Calculated properties

PBE+D3 run on ordered In0.5Al1.5O3 (#146), point defect N_O (3-fold site), with 16.7% nitrogen finished: net spin magnetisation per cell = 1 Bohr magnetons, largest atomic spin magnetic moment = 0.277 Bohr magnetons
PBEsol+U run on Fe3MnF8 (#65), neutral point defect Mn_Fe (site 1 of 2), 24-site supercell (remark: not the ground state) finished: net spin magnetisation per cell = 35 Bohr magnetons, largest atomic spin magnetic moment = 4.705 Bohr magnetons